Computed values

vacancy-compensated Mg-doped Pca2₁ ZrO2, Mg on 3.12% of cation sites and vacancies on 1.56% of O sites, uniform cation-plane-crossing switching path through Pbcm (oxygen crosses), (001) film, ε_biax = -1%, one quasirandom Zr31MgO63 cell; r²SCAN+rVV10; mean travel of the anions relative to the cations 0.697 Å; effective charge of an anion over its travel -1.97 e
the gas-phase dissociative ionization e⁻ + Si2HCl5 → SiCl3 + SiHCl2⁺ + 2 e⁻, parent molecule: pentachlorodisilane; B2GP-PLYP-D3(BJ)//ωB97X-D3(BJ) (remark: not checked against measurements); thermochemical threshold energy at 0 K 11.02 eV
reaction cyclo[CH2CH2CH2CH2CH]* → cyclo[CH2CH2CH2CHCH]* + H* on Al-terminated γ-TiAl(110); harmonic transition-state theory on rev-vdW-DF2 (remark: this method missed its lab check on barriers); log10 of the forward rate constant in s⁻¹ (200 °C) 5.4; log10 of the forward rate constant in s⁻¹ (300 °C) 6.7; log10 of the forward rate constant in s⁻¹ (400 °C) 7.6; log10 of the backward rate constant in s⁻¹ (300 °C, per site at unit coverages) 3.8
V_O with added N near the a-HfO2/a-InGaZn4O7 interface, 0.6 Å into the a-InGaZn4O7 from interface 1; HSE06 hybrid DFT (remark: one site in one model; a nearby site is lower; a lower state of another sort isn't counted; includes a wider rearrangement of the stack; a lower structure may be missing; its depth differs with its charge; not checked against measurements); binding energy (positive if bound) relative to a free N atom (charge +2 before and after) 2.21 eV; binding energy (positive if bound) relative to a free N atom (Fermi level at the VBM of amorphous InGaZn4O7) 2.21 eV; binding energy (positive if bound) relative to a free N atom (Fermi level at mid-gap of amorphous InGaZn4O7) 2.21 eV
the gas-phase reaction Al(C2H5)2(dmap) → Al(CH3N(CH2)CH2CH(CH3)O)(C2H5) + C2H6, dmap: 1-dimethylamino-2-propoxide; transition-state theory on PBE0-D3(BJ) with Lindemann falloff (remark: the same calculation in ωB97M-V missed its lab check on main-group rates); log10 of the rate constant in s⁻¹ (300 °C, in 100 Pa of N2) -6.5
[Au(H2O)4]³⁺(aq) + C2H3O2⁻(aq) ⇌ [Au(C2H3O2)(H2O)3]²⁺(aq) + H2O, ligand, in any protonation state: acetate; ωB97M-V/SMD//B3LYP-D4 with 12 explicit outer waters (remark: this method missed its lab check; the method's mean absolute error on like measurements is 1.8 log units); log10 of the binding constant at 25 °C 4.8; standard Gibbs energy of reaction at 25 °C -27.4 kJ/mol
the gas-phase reaction WF6 + Si(NH2)4 → W(NH2)F5 + SiF(NH2)3, second reactant: a molecular model of an amino group; surface modeled: silicon nitride; ωB97M-V//ωB97X-D3(BJ) (remark: not checked against measurements; part of the path wasn't followed, so the barrier may be higher); transition-state enthalpy at 298 K (relative to the separated reactants, singlet path) 30.2 kJ/mol
a single Ir adatom on fcc Co(111); RPBE (remark: the same calculation in r2SCAN+rVV10 missed its lab check on barriers); hopping diffusion barrier in the easiest direction 0.154 eV
aqueous reaction in which water splits the P-O bond of PO(OH)2-OSi(OH)3 (a molecular model of phosphosilicate glass), model with 3 extra explicit waters, reacting associatively in pure water; ωB97M-V/SMD//B3LYP-D4 (remark: this method missed its lab check); Gibbs energy barrier at 25 °C (largest rise from the reactants or any minimum reached first) 137.9 kJ/mol; log10 of the Eyring rate per bond in s⁻¹ (25 °C, in pure water) -11.4
germanium (100) surface, initially bare with p(2×2) buckled dimers, after adsorption of 6.3 × 10¹⁴ HBr molecules/cm², removal of one surface atom as GeBr4(g), 1.28 nm² surface cell; RPBE//r²SCAN+rVV10 (remark: not checked against measurements; a rebuilt layer, which a real surface needn't reach; an upper bound); removal energy (at the easiest site found, with any ligands taken from the surface) 1.95 eV
subsurface C interstitial at the Si-terminated C54 TiSi2(111) surface, axes a < b < c, 1.5 C atoms/nm², most stable site 2.15 to 4.3 Å deep; rev-vdW-DF2 (remark: the clean surface is partly reconstructed); largest displacement of a host atom 0.33 Å; strain energy of the host lattice 1.11 eV
thorium at the Σ3 (111)[1-10] symmetric tilt grain boundary in fcc iridium, solute concentration at the boundary of 1 atom/0.77 nm²; r2SCAN meta-GGA (remark: only its sign was checked against measurements); Rice-Wang change in the work of separation per solute atom (negative if embrittling) (solute at its most stable site on either fracture surface) -4.16 eV; change in the work of separation per area (solute at its most stable site on either fracture surface) -0.87 J/m²
a-HfO2 with an OH site density of 6.7 sites/nm², reaction Hf(NO3)4 → Hf(NO3)3* + NO3*, 1.19 nm² supercell, gas pressure 10 Pa; transition-state theory on r²SCAN+rVV10 (remark: this method missed its lab check on sticking probabilities; a higher saddle may lie on the way; a lower, reacted state exists; one patch of a glass that a learned potential made; the product can fall back, so it assumes a further step that takes 1 s); log10 of the net rate per site in s⁻¹, ignoring competing reactions (150 °C) 3.7; log10 of the net rate per site in s⁻¹, ignoring competing reactions (250 °C) 3.2; log10 of the net rate per site in s⁻¹, ignoring competing reactions (350 °C) 2.9; log10 of the net rate per site in s⁻¹, ignoring competing reactions (450 °C) 2.4
amorphous In-Ga-Zn-O (In:Ga:Zn = 1:1:2), O atom (bonded to 1 In, 1 Ga and 1 Zn; to 1 In, 1 Ga and 2 Zn without the defect; 2.39 Å from the defect) at an O vacancy (charge 0; the missing O was bonded to 1 In, 1 Ga and 2 Zn; nearest metals Zn at 1.6 Å, In at 1.9 Å, Zn at 2.3 Å, Ga at 2.5 Å and Zn at 3.2 Å); r2SCAN meta-GGA (remark: not checked against measurements; a learned potential made the glass; it may ionize in a larger cell; includes a lasting rearrangement of the glass; with the core hole its sign may differ); initial-state O 1s binding-energy shift (relative to its element's mean in the defect-free film) -0.38 eV; initial-state O 1s binding-energy shift (relative to the same atom without the defect) 0.19 eV
vacancy-compensated Yb-doped Pca2₁ HfO2, Yb on 12.5% of cation sites and vacancies on 3.12% of O sites, zero stress, single Hf28Yb4O62 SQS, single domain, axis 1 ∥ long axis, axis 3 ∥ P (fluorite reference); r2SCAN meta-GGA (remark: not checked against measurements); piezoelectric constant d33 -0.7 pm/V; piezoelectric constant d31 0.1 pm/V; piezoelectric constant d32 -2.5 pm/V; piezoelectric constant d15 1.7 pm/V; piezoelectric constant d24 8.1 pm/V; piezoelectric constant d33,f of a clamped film (along c) -1.46 pm/V
gaseous PMe2(NCO), name: (isocyanato)dimethylphosphine; CCSD(T)//ωB97X-D3(BJ) (remark: not checked against measurements; the ion is at best metastable); anion vertical detachment energy (the anion is in loosely held pieces) 4.06 eV
a-SiBCN containing 8 at.% H (Si28B24N54C8H10 cell), one Ne atom, one cell's bottleneck, 3 Si/4 B/1 C/6 N ring, center 1.41 Å from nearest pristine-glass atom, min. contact 1.88 Å (Ne–H); rev-vdW-DF2 on r²SCAN+rVV10 geometries (remark: not checked against measurements; the glass is a bond-switching model); barrier to permeation (highest point of the easiest path through the glass, relative to the free gas) 0.97 eV; barrier to diffusion (highest point of the easiest path through the glass, relative to the lowest site) 1.10 eV
the aqueous reaction Si(OH)(NH2)2(NHSiH3) + H2O2 → SiH3(NH2) + Si(OH)(NH2)2(OOH), undissociated molecules at 1 mol/L in pure water, no explicit solvent; ωB97M-V/SMD//B3LYP-D4 (remark: checked against only a few measurements); Gibbs energy of reaction at 25 °C -21.6 kJ/mol; electronic energy of reaction -16.7 kJ/mol
gas-phase reaction ZrH(NMe2)3 → Zr(NMe2)3 + H; a collision-limit estimate on CCSD(T)//PBE0-D3(BJ) (remark: not checked against measurements); log10 of an upper bound on the high-pressure rate constant in s⁻¹ (200 °C) -19.2; log10 of an upper bound on the high-pressure rate constant in s⁻¹ (300 °C) -13.0; log10 of an upper bound on the high-pressure rate constant in s⁻¹ (400 °C) -8.6
extra Ga atom in amorphous SiOₓ with x = 1.5, charge state +3, EF at midgap, averaged over the lowest-energy site of each cell; r2SCAN meta-GGA (remark: not checked against measurements; the glass is a bond-switching model); solution energy (against bulk Ga) 6.92 eV; solution energy (against a free Ga atom) 4.08 eV
W(NtBu)2(NMe2)2 adsorbed on fluorinated β-Ga2O3(010), with 2.9 terminal F and 8.7 bridging F per nm², not dissociated, surface concentration 0.49E14 cm-2; r²SCAN+rVV10 (remark: not checked against measurements; the surface is metastable, as it has a lower form); adsorption energy (negative if bound) -3.27 eV
TiN(111) capped by 1 ML O in the next-layer N positions, with one in three O bearing H, RuO4 adsorbed, 0.93 nm² supercell; transition-state theory on rev-vdW-DF2//r²SCAN+rVV10 (remark: not checked against measurements; includes a rearrangement of the surface); Arrhenius activation energy of molecular desorption (250 °C) 2.72 eV; log10 of the rate constant of molecular desorption in s⁻¹ (150 °C) -16.0; log10 of the rate constant of molecular desorption in s⁻¹ (250 °C) -9.8; log10 of the rate constant of molecular desorption in s⁻¹ (350 °C) -5.6; log10 of the rate constant of molecular desorption in s⁻¹ (450 °C) -2.6
gaseous Y(EtCp)2, name: bis(ethylcyclopentadienyl)yttrium; binary-encounter-Bethe (BEB) theory on Hartree-Fock orbitals with an ωB97M-V threshold (remark: not checked against measurements; Hartree-Fock's electronic state may differ from DFT's); electron-impact ionization rate coefficient (Maxwellian electrons, kT = 2 eV) 6.7e-15 m³/s; electron-impact ionization rate coefficient (Maxwellian electrons, kT = 3 eV) 2.3e-14 m³/s; electron-impact ionization rate coefficient (Maxwellian electrons, kT = 5 eV) 8.2e-14 m³/s; electron-impact ionization rate coefficient (Maxwellian electrons, kT = 10 eV) 3.1e-13 m³/s
an isolated pair of neutral Zr and Pt atoms, lowest electronic state found, relative to the separate atoms; scalar-relativistic ωB97M-V (remark: not checked against measurements; lacks spin-orbit coupling, which matters here); interaction energy (1.1 Å apart) 145.3 eV; interaction energy (1.2 Å apart) 88.85 eV; interaction energy (1.3 Å apart) 53.93 eV; interaction energy (1.4 Å apart) 31.95 eV; interaction energy (1.5 Å apart) 17.90 eV; interaction energy (1.6 Å apart) 8.994 eV